Computed values

Q: What does r2SCAN+rVV10 give for substitutional Bi on the Sb site in tetragonal NbSiSb (P4/nmm) (on 1 of 8 sublattice sites)?
A: The near-Fermi-level density of states (DOS, window half-width ≈ 0.4 eV) is 0.210 states/eV per atom.